## InSrBaSbO6 in #216
G0W0 with spin-orbit coupling results
theoretical band gap: 3.44 eV

## α-potassium nitrate in #62
HSE results
theoretical band gap: 5.12 eV

## TiMnBa2O5 in #46
r²SCANh results
theoretical band gap: 2.27 eV

## In5As3S3 in #25
DD-r²SCANH with spin-orbit coupling results
theoretical band gap: 1.19 eV